Simulation summary

DFT (r2SCAN) gives Zr5AuIn4 in P4/mmm an Im ε_inter at ħω = 3 eV of 15 and an Im ε_inter at ħω = 5 eV of 12. DFT (r2SCAN) gives Hf₂ZrGa in P4/mmm an Im ε_inter at ħω = 0.5 eV of 58, an Im ε_inter at ħω = 0.75 eV of 57, an Im ε_inter at ħω = 1 eV of 60, an Im ε_inter at ħω = 1.25 eV of 40, an Im ε_inter at ħω = 1.5 eV of 34 and an Im ε_inter at ħω = 2 eV of 26. DFT (r2SCAN) gives SrAg₂GaAl in Imm2 an Im ε_inter at ħω = 3 eV of 6.7 and an Im ε_inter at ħω = 5 eV of 4.4. DFT (r2SCAN) predicts that BaPdGa₃ in I4mm has an Im ε_inter at ħω = 3 eV of 6.7 and an Im ε_inter at ħω = 5 eV of 5.5. DFT (r2SCAN) gives LaRh₅ in Imma an Im ε_inter at ħω = 0.5 eV of 148, an Im ε_inter at ħω = 0.75 eV of 84, an Im ε_inter at ħω = 1 eV of 57, an Im ε_inter at ħω = 1.25 eV of 46, an Im ε_inter at ħω = 1.5 eV of 40 and an Im ε_inter at ħω = 2 eV of 30. DFT (r2SCAN) gives MgWRh₂ in P4/mmm an Im ε_inter at ħω = 3 eV of 17 and an Im ε_inter at ħω = 5 eV of 11. DFT (r2SCAN) gives Y2Cu2Zn in Immm an Im ε_inter at ħω = 0.5 eV of 73, an Im ε_inter at ħω = 0.75 eV of 64, an Im ε_inter at ħω = 1 eV of 47, an Im ε_inter at ħω = 1.25 eV of 33, an Im ε_inter at ħω = 1.5 eV of 22 and an Im ε_inter at ħω = 2 eV of 12. DFT (r2SCAN) gives Ta₆CoGa₂ in P-62m an Im ε_inter at ħω = 0.5 eV of 45, an Im ε_inter at ħω = 0.75 eV of 54, an Im ε_inter at ħω = 1 eV of 31, an Im ε_inter at ħω = 1.25 eV of 33, an Im ε_inter at ħω = 1.5 eV of 32 and an Im ε_inter at ħω = 2 eV of 23. DFT (r2SCAN) predicts that SrMg₉Al₃ in C2/m has an Im ε_inter at ħω = 0.5 eV of 123, an Im ε_inter at ħω = 0.75 eV of 94, an Im ε_inter at ħω = 1 eV of 67, an Im ε_inter at ħω = 1.25 eV of 51, an Im ε_inter at ħω = 1.5 eV of 40 and an Im ε_inter at ħω = 2 eV of 20. DFT (r2SCAN) predicts that Sr₃Mg₄Si₄ in Immm has an Im ε_inter at ħω = 0.5 eV of 0.79, an Im ε_inter at ħω = 0.75 eV of 1.2, an Im ε_inter at ħω = 1 eV of 2.1, an Im ε_inter at ħω = 1.25 eV of 2.6, an Im ε_inter at ħω = 1.5 eV of 5.3 and an Im ε_inter at ħω = 2 eV of 18. DFT (r2SCAN) gives HfNiP in P-6m2 an Im ε_inter at ħω = 0.5 eV of 4.8, an Im ε_inter at ħω = 0.75 eV of 5.2, an Im ε_inter at ħω = 1 eV of 9.1, an Im ε_inter at ħω = 1.25 eV of 13, an Im ε_inter at ħω = 1.5 eV of 19 and an Im ε_inter at ħω = 2 eV of 12. r2SCAN+rVV10 predicts that Sr₂Ge₂Bi in Cmmm has an Im ε_inter at ħω = 0.5 eV of 24, an Im ε_inter at ħω = 0.75 eV of 20, an Im ε_inter at ħω = 1 eV of 17, an Im ε_inter at ħω = 1.25 eV of 14, an Im ε_inter at ħω = 1.5 eV of 13 and an Im ε_inter at ħω = 2 eV of 13. DFT (r2SCAN) predicts that BaZn₂InSn in P4/nmm has an Im ε_inter at ħω = 3 eV of 17 and an Im ε_inter at ħω = 5 eV of 5.1. DFT (r2SCAN) predicts that ordered Ba₀.₂₅Sr₀.₇₅Mg₂ in R3m has an Im ε_inter at ħω = 0.5 eV of 77, an Im ε_inter at ħω = 0.75 eV of 55, an Im ε_inter at ħω = 1 eV of 41, an Im ε_inter at ħω = 1.25 eV of 20, an Im ε_inter at ħω = 1.5 eV of 15 and an Im ε_inter at ħω = 2 eV of 6.2. DFT (r2SCAN) gives Ba₂Pd₃ in Cmce an Im ε_inter at ħω = 3 eV of 14 and an Im ε_inter at ħω = 5 eV of 5.7. DFT (r2SCAN) gives La₄Sb₃O₄ in Amm2 an Im ε_inter at ħω = 0.5 eV of 28, an Im ε_inter at ħω = 0.75 eV of 24, an Im ε_inter at ħω = 1 eV of 5.2, an Im ε_inter at ħω = 1.25 eV of 1.9, an Im ε_inter at ħω = 1.5 eV of 1.2 and an Im ε_inter at ħω = 2 eV of 2.9. DFT (r2SCAN) gives Nb₃Rh₃Pt₂ in Pmmm an Im ε_inter at ħω = 0.5 eV of 72, an Im ε_inter at ħω = 0.75 eV of 53, an Im ε_inter at ħω = 1 eV of 41, an Im ε_inter at ħω = 1.25 eV of 47, an Im ε_inter at ħω = 1.5 eV of 51 and an Im ε_inter at ħω = 2 eV of 38. DFT (r2SCAN) gives V₆NiAu in Pm-3 an Im ε_inter at ħω = 3 eV of 17 and an Im ε_inter at ħω = 5 eV of 8.1. DFT (r2SCAN) gives LiIr₃ in Imm2 an Im ε_inter at ħω = 3 eV of 23 and an Im ε_inter at ħω = 5 eV of 7.6. DFT (r2SCAN) predicts that Mg₃Au₂ in P-3m1 has an Im ε_inter at ħω = 0.5 eV of 27, an Im ε_inter at ħω = 0.75 eV of 19, an Im ε_inter at ħω = 1 eV of 13, an Im ε_inter at ħω = 1.25 eV of 25, an Im ε_inter at ħω = 1.5 eV of 14 and an Im ε_inter at ħω = 2 eV of 23. DFT (r2SCAN) predicts that TiPdAg in P4/nmm has an Im ε_inter at ħω = 0.5 eV of 76, an Im ε_inter at ħω = 0.75 eV of 62, an Im ε_inter at ħω = 1 eV of 41, an Im ε_inter at ħω = 1.25 eV of 35, an Im ε_inter at ħω = 1.5 eV of 29 and an Im ε_inter at ħω = 2 eV of 25. DFT (r2SCAN) predicts that ordered Mg₇Ga₀.₅Al₀.₅ in Amm2 has an Im ε_inter at ħω = 3 eV of 3.1 and an Im ε_inter at ħω = 5 eV of 0.59. DFT (r2SCAN) gives Sr₂IrAgC in P4/mmm an Im ε_inter at ħω = 0.5 eV of 8.3, an Im ε_inter at ħω = 0.75 eV of 4.2, an Im ε_inter at ħω = 1 eV of 6.8, an Im ε_inter at ħω = 1.25 eV of 15, an Im ε_inter at ħω = 1.5 eV of 19 and an Im ε_inter at ħω = 2 eV of 12. DFT (r2SCAN) gives ordered Mg₁.₅Zn₃.₅Al in R-3m an Im ε_inter at ħω = 3 eV of 13 and an Im ε_inter at ħω = 5 eV of 1.9. DFT (r2SCAN) gives ScMg₂In in P4/mmm an Im ε_inter at ħω = 3 eV of 14 and an Im ε_inter at ħω = 5 eV of 6.1. r2SCAN+rVV10 predicts that InSnSbSe in R3m has an Im ε_inter at ħω = 0.5 eV of 0.05, an Im ε_inter at ħω = 0.75 eV of 1.5, an Im ε_inter at ħω = 1 eV of 3.5, an Im ε_inter at ħω = 1.25 eV of 4.9, an Im ε_inter at ħω = 1.5 eV of 7.4 and an Im ε_inter at ħω = 2 eV of 9.9. DFT (r2SCAN) predicts that CoAl₅ in Pmma has an Im ε_inter at ħω = 3 eV of 25 and an Im ε_inter at ħω = 5 eV of 6.1. DFT (r2SCAN) predicts that TaNi₂Pd in I4/mmm has an Im ε_inter at ħω = 3 eV of 33 and an Im ε_inter at ħω = 5 eV of 9.8. DFT (r2SCAN) gives LaScPt₂Si₂ in P-3m1 an Im ε_inter at ħω = 0.5 eV of 14, an Im ε_inter at ħω = 0.75 eV of 22, an Im ε_inter at ħω = 1 eV of 20, an Im ε_inter at ħω = 1.25 eV of 20, an Im ε_inter at ħω = 1.5 eV of 18 and an Im ε_inter at ħω = 2 eV of 12. DFT (r2SCAN) predicts that Sc4Rh2PtZn in R-3m has an Im ε_inter at ħω = 0.5 eV of 116, an Im ε_inter at ħω = 0.75 eV of 70, an Im ε_inter at ħω = 1 eV of 33, an Im ε_inter at ħω = 1.25 eV of 16, an Im ε_inter at ħω = 1.5 eV of 10 and an Im ε_inter at ħω = 2 eV of 8.1. DFT (r2SCAN) predicts that ordered Zr₀.₂Ti₀.₈Mn in P4/mmm has an Im ε_inter at ħω = 0.5 eV of 68, an Im ε_inter at ħω = 0.75 eV of 58, an Im ε_inter at ħω = 1 eV of 41, an Im ε_inter at ħω = 1.25 eV of 25, an Im ε_inter at ħω = 1.5 eV of 18 and an Im ε_inter at ħω = 2 eV of 13. DFT (r2SCAN) gives TaW₃ in Immm an Im ε_inter at ħω = 3 eV of 19 and an Im ε_inter at ħω = 5 eV of 19.